Calculated properties

AlGaSb2 (P-4m2, #115), Ir_Ga center, chemically ordered alloy; G₀W₀@r²SCAN + r²SCAN+rVV10 relaxation energies (remark: spin-orbit coupling matters here, and is left out; less sure for a partly filled d or f shell; a lower state may be missing; not converged with the cell's size; not checked against measurements); (0/1+) donor level above the valence band 0.46 eV; (1-/0) acceptor level above the valence band 0.83 eV
BN, B PKA, hexagonal BN structure, bonded to 3 N, 192-atom cell at 0 K, at r2SCAN+rVV10's lattice, kicked about 3° off [-1010], 3° from pointing at a bonded neighbour, on a line that passes 0.1 Å from the N atom 1.4 Å ahead, one trajectory after a recoil of 39.1 eV; HSE06 on r²SCAN geometries (remark: not checked against measurements); excess energy of the relaxed damaged cell over the undamaged cell 9.40 eV
gaseous CH2(SiCl3)2, name: bis(trichlorosilyl)methane; G0W0@ωB97X-D3(BJ)//ωB97X-D3(BJ) (remark: not checked against measurements); binding energy of occupied level 12 counted down from the HOMO, degenerate levels counted once 23.5 eV; binding energy of occupied level 13 counted down from the HOMO, degenerate levels counted once 25.6 eV; binding energy of occupied level 14 counted down from the HOMO, degenerate levels counted once 26.6 eV
amorphous ternary oxide containing indium and gallium in a mole ratio of 1 to 5, Ga atom (bonded to 4 O; 3.60 Å from the defect) at interstitial H (charge -1; as H on metal; nearest metals Ga at 1.5 Å, In at 2.3 Å, Ga at 2.3 Å, Ga at 3.5 Å and Ga at 3.5 Å); LAK on r²SCAN geometries (remark: such values missed their lab check; a learned potential made the glass; usually not the lowest form at this charge; includes a lasting rearrangement of the glass); ⁷¹Ga C_Q 26.4 MHz
amorphous ternary oxide containing indium and zinc in a mole ratio of 1 to 2, 13 O atoms (those within 4 Å of the defect) at an O vacancy holding one H (charge +1; as H on metal; the missing O was bonded to 1 In and 3 Zn; nearest metals Zn at 1.7 Å, In at 1.9 Å, Zn at 2.2 Å, Zn at 2.7 Å and In at 3.3 Å); DFT-r2SCAN (remark: not checked against measurements; a learned potential made the glass; without the cell's charged background, about 0.2 eV higher per unit of positive charge); mean initial-state O 1s core-level shift (CLS) in binding energy vs. the same atoms without the defect 0.08 eV
non-crystalline In–Ga–Zn oxide with [In]:[Ga]:[Zn] = 4:1:1, In atom (bonded to 5 O; 3.53 Å from the defect) at an O vacancy holding one H (charge -1; as H on metal; the missing O was bonded to 1 In and 2 Ga; nearest metals Ga at 1.6 Å, In at 1.7 Å, Ga at 2.1 Å, In at 3.5 Å and In at 3.6 Å); LAK on r²SCAN geometries (remark: such values missed their lab check, which had only other elements; a learned potential made the glass; it may ionize in a larger cell; metals trap two of the electrons, and in HSE06 such forms are almost never as stable as charge +1; the sign means little, as η is near 1); ¹¹⁵In quadrupolar coupling constant C_Q -318 MHz
the reaction Ir(CH2CHCH2)3* → Ir(CH2CHCH2)2* + CH2CHCH2* on Ir(211) precovered with 2.2 CH2CHCH2 per nm², 1.82 nm² cell; harmonic transition-state theory on RPBE//rev-vdW-DF2 (remark: may be too fast, as any rise to the separated fragments isn't counted); base-10 logarithm of the reaction probability per incident gas molecule at 300 °C, if not blocked by the layer -16.3
interstitial O near the interface of amorphous Al2O3 on β-Ga2O3(-201), 4.2 Å into the β-Ga2O3 from interface 1, bonded to 2 O at charge +2, bonded to 3 Ga at charge -2; DFT-r2SCAN (remark: one site in one model; not converged with the cell's size; the same calculation in HSE06 missed its lab check); (0/-2) trap energy level above the β-Ga2O3 valence band (E_T − E_V) 2.15 eV